DFT results

DFT (PBEsol) predicts that the (1 0 0) surface of argutite (GeO2) (6.6 Å film) has a specific surface energy of 1.05 J/m2.

DFT (PBEsol) gives Zn on the Si site in hexagonal Si3Ti5 (1 in 18) a substitutional energy of 2.01 eV.

HSEsol gives the (1 0 0) surface of ordered GaP0.4Sb0.6 (Imm2) (8.3 Å film) an E_vac − E_CBM of 3.88 eV.

r2SCAN meta-GGA predicts that the (110) surface of Ti4RuPd (P4/mmm) (4.3 Å film) has a density of states within about 0.2 eV of the Fermi energy of 1.120 states/eV per atom.

r2SCAN+rVV10 predicts that a neutral Ti vacancy in Al4Co2TaTi (P4mm) (32-atom cell) has a density of states within about 0.4 eV of the Fermi energy of 0.656 states/eV per atom.

HSE06 hybrid DFT gives the (1 0 0) surface of BeSSe2Zn2 (Imm2) (5.7 Å film) an E_vac − E_CBM of 3.53 eV.

HSEsol predicts that the (11-20) surface of Ca4S3 (R-3m) (9.9 Å film) has a workfunction of 2.36 eV.

HSE06 hybrid DFT gives a neutral B vacancy (site 2 of 3) in B3InN4 (P3m1) (32-atom cell) a calculated largest energy gap near the Fermi level of 1.378 eV and a calculated gap between the highest occupied and lowest unoccupied levels of 0.000 eV.

r2SCANh gives ordered In0.5Ga0.5BAs2 (Cm) a calculated E_gap of 0.90 eV.

r2SCAN meta-GGA predicts that Al2C3NO2Ti8 (Cm) has a formation energy from the elements of -1.53 eV atom⁻¹.

DFT-LDA predicts that the (0 1 0) surface of BiCaClO2 (P21/m) (10.2 Å film) (remark: doubtful: it includes the strain energy of another functional's geometry) has a specific surface energy of 0.71 J/m2.

r2SCAN+D3(BJ) gives ordered Mo0.75W0.25Se2 (Imm2) a density of 7.454 g/cc, a mean NN distance of 2.525 Å, an a of 3.301 Å, a length of lattice vector b of 26.05 Å, a unit-cell parameter c of 5.717 Å and an average distance between Se and its 3 nearest neighbours of 2.526 Å.